Within optB88-vdW//rev-vdW-DF2, the surface step CH2CHCH2* + O* → CH2CCH2* + OH* on the (111) face of platinum (remark: not checked against measurements) is found to have a reaction energy (each species adsorbed separately) of 0.28 eV. Within optB88-vdW//rev-vdW-DF2, the step Si3H8* + Br* → SiH3SiH2SiH2* + HBr* on Si-terminated Mo3Si(110) at a pre-existing Br coverage of 7.4 per nm² (1.35 nm² cell) (remark: not checked against measurements; it may split as it lands) is found to have a reaction energy (each species adsorbed separately) of 0.40 eV. Within HSE06-D3(BJ)//r²SCAN+rVV10, the etch step (*Ge)GeCl3 → *GeCl + GeCl2(g) (GeCl2 leaving) on Ge(111), with one H on each top Ge atom (1.25 nm² cell) (remark: r2SCAN+rVV10 missed its lab check on desorption) is found to have a reaction energy (to the separated products) of 1.28 eV and a desorption energy of the gaseous product of 0.68 eV. The reaction SnH3* + H* → SnH2* + H2(g) (elimination from an adsorbed fragment; the group's H leaves with the other site's H) at two bonded surface atoms (Ge-SnH3 and Ge-H) on silicon (110) passivated with hydrogen except at the sites involved (1.25 nm² cell) was studied in RPBE//r²SCAN+rVV10 (remark: not checked against measurements; the path's product lies well above the lowest), where its reaction energy (to the separated products) equals 1.07 eV, its reaction energy (to the adsorbed products, before desorption) equals 1.09 eV and its desorption energy of the gaseous product equals -0.02 eV. Within HSE06-D3(BJ)//r²SCAN+rVV10, the reaction O-H* + SiMe3(NHSiMe3) + MeNH2 → O-SiMe3* + SiMe3(NH2) + MeNH2 (first ligand exchange) on (101) surface of α-cristobalite SiO2 with 4.9 Q³ silanols per nm² (1.63 nm² cell) (remark: not checked against measurements; the by-product is still bonded) is found to have a reaction energy (from the separated reactants to the adsorbed products, before desorption) of -0.92 eV and a desorption energy of both gaseous products of 0.13 eV. Within r²SCAN+rVV10//rev-vdW-DF2, CH3CH2OH* dissociation to CH3CHOH* + H* on C2H5/Ru(0001) with 4.9 C2H5 species/nm² (1.02 nm² cell) (remark: not checked against measurements; the layer has a lower arrangement that the search missed; the search may have missed a lower arrangement of the layer) is found to have a reaction energy (each species adsorbed separately) of 0.15 eV. Within optB88-vdW//rev-vdW-DF2, H transfer from HCOOH* to iPr-amd* to form HiPr-amd* and HCOO* on Co(0001) (HiPr-amd: N,N'-diisopropylacetamidine, iPr-amd: N,N'-diisopropylacetamidinate) (remark: not checked against measurements) is found to have a reaction energy (each species adsorbed separately) of -0.49 eV. Within rev-vdW-DF2//r²SCAN+rVV10, the reaction SiH4 → SiH3* + H* (dissociative adsorption) on pristine Ni(111) surface (0.83 nm² cell) (remark: not checked against measurements) is found to have a reaction energy (from the separated reactants to the product) of -2.11 eV. The reaction Br* + H* → HBr(g) (recombinative desorption) at two bonded surface atoms (C-Br and C-H) on (110) surface of diamond covered with hydrogen except at the reaction site (1.07 nm² cell) was studied in HSE06-D3(BJ)//r²SCAN+rVV10 (remark: not checked against measurements; the surface rearranged as it relaxed), where its reaction energy (to the separated products) equals 2.65 eV. Within r²SCAN on r²SCAN+rVV10 geometries, the reaction Ge-Ge + NH3 → Ge-NH2 + H-Ge of one molecule with one Ge-Ge bond in a-GeSe (at one 2.5 Å bond picked for a low transition state, with the attacked Ge bonded to 4 Ge, and the leaving Ge to 3 Se and 1 Ge at angles of 92°, 93° and 148° to the bond) (remark: the same calculation in r2SCAN+rVV10 missed its lab check on reaction energies; a learned potential made the glass; other bonds change too) is found to have a reaction energy (from the free gas and the empty glass, negative if favourable) of 0.72 eV. Within r²SCAN on r²SCAN+rVV10 geometries, the reaction La-O + H2 → La-H + H-O of one molecule with one La-O bond in a-La2O3 (at one 2.86 Å bond picked as typical, with the attacked La bonded to 8 O, and the leaving O to 4 La at angles of 92°, 93° and 159° to the bond) (remark: the same calculation in r2SCAN+rVV10 missed its lab check on reaction energies; a learned potential made the glass; other bonds change too; the search is unsure in glasses with a metal; the molecule falls apart with no barrier) is found to have a reaction energy (from the free gas and the empty glass, negative if favourable) of 0.55 eV. Within RPBE//rev-vdW-DF2, the reaction HCO* → CH* + O* on Sc/Si-terminated ScSi(010) (axes c < a < b) (remark: not checked against measurements) is found to have a reaction energy (each species adsorbed separately) of -1.01 eV. Within optB88-vdW//rev-vdW-DF2, the decomposition of adsorbed SiFI3 to adsorbed SiI3 and adsorbed F on the silicon-terminated (10-11) face of hexagonal MoSi2 (remark: not checked against measurements; the surface itself rearranges; an adsorbate has partly split) is found to have a reaction energy (each species adsorbed separately) of -0.80 eV. the reaction Al(N(CH3)2)Cl* → AlCl* + N(CH3)2* on Al/Cu-terminated θ-CuAl2(101) was studied in RPBE//rev-vdW-DF2 (remark: this method puts whole depositions too far uphill), where its reaction energy (each species adsorbed separately) equals 0.10 eV. Within r²SCAN on r²SCAN+rVV10 geometries, the reaction Si-C + HCl → Si-Cl + H-C of one molecule with one Si-C bond in hydrogen-free silicon oxycarbide glass with 9 atomic percent carbon (simulated as Si42C10O64) (at one 1.88 Å bond picked for a low transition state, with the attacked Si bonded to 2 O and 2 C, and the leaving C to 4 Si at angles of 87°, 109° and 139° to the bond) (remark: the same calculation in r2SCAN+rVV10 missed its lab check on reaction energies; the glass is a bond-switching model) is found to have a reaction energy (from the free gas and the empty glass, negative if favourable) of 1.07 eV. Within r²SCAN+rVV10//rev-vdW-DF2, the reaction Zr(N(CH3)2)3(Cp)* + H* → Zr(N(CH3)2)2(Cp)* + HN(CH3)2* on Si-terminated ZrSi2(021) (axes c < a < b) (remark: this method puts whole depositions too far uphill) is found to have a reaction energy (each species adsorbed separately) of -1.16 eV. the reaction SiI3CH2CHCH2* → SiI2CH2CHCH2* + I* on Co/Si-terminated CoSi2(110) was studied in optB88-vdW//rev-vdW-DF2 (remark: not checked against measurements), where its reaction energy (each species adsorbed separately) equals -1.44 eV. Within rev-vdW-DF2//r²SCAN+rVV10, the etch step (*N)SiF3 + Cl(g) → *N• + SiClF3(g) (Cl• breaking the last Si-N back bond, from the Si side; once the site has reacted with 2 HF) on amorphous Si3N4 with 4.3 F and 4.3 NH per nm² (at a site where one Si atom starts bonded to F at 1.57, F at 1.58, F at 1.58, N at 1.67 Å, 1.16 nm² cell) (remark: not checked against measurements; its edge-sharing tetrahedra may be unusually reactive; one patch of a glass that a learned potential made; one site of one small amorphous model; the surface is metastable, as it has a lower form; without the halogen atom's spin-orbit coupling) is found to have a reaction energy (from the separated reactants to the separated products) of 0.23 eV. the reaction AlH(N(CH3)2)2* → AlH(N(CH3)2)* + N(CH3)2* on Al-terminated D023-ZrAl3(110) was studied in optB88-vdW//rev-vdW-DF2 (remark: this method puts whole depositions too far uphill), where its reaction energy (each species adsorbed separately) equals -0.06 eV. Within RPBE//rev-vdW-DF2, *CH3CH(CH3)O → *CH3CH(CH2)O + *H on the Si/Ti-terminated Ti5Si3(0001) facet (remark: not checked against measurements; the program warned about an electronic state) is found to have a reaction energy (each species adsorbed separately) of -0.36 eV. the reaction Si3H8* → SiH3SiH2* + SiH3* on Co/Si-terminated CoSi(100) precovered with 1.3 iPr-amd per nm² (1.56 nm² cell, iPr-amd: N,N'-diisopropylacetamidinate) was studied in rev-vdW-DF2 (remark: not checked against measurements; an adsorbate has partly split; an adsorbed state may be short-lived; it may split as it lands), where its reaction energy (each species adsorbed separately) equals -0.87 eV. Within rev-vdW-DF2, the surface step CH2CHCH(CH2)O* + O* → CH2CCH(CH2)O* + OH* on the (100) face of rhodium (remark: not checked against measurements) is found to have a reaction energy (each species adsorbed separately) of 0.16 eV. HCOOH* dissociation to CHOH* + O* on Br/Mo(321) with 6.3 Br atoms/nm² (1.11 nm² cell) was studied in rev-vdW-DF2 (remark: not checked against measurements), where its reaction energy (each species adsorbed separately) equals -1.24 eV. The reaction ZnEt2 → ZnEt* + Et* (dissociative adsorption) on bare Cu(100) (1.01 nm² cell) was studied in RPBE//r²SCAN+rVV10 (remark: not checked against measurements), where its reaction energy (from the separated reactants to the product) equals 0.05 eV and its reaction energy (from the separated reactants to the product, at the best site found) equals -0.09 eV.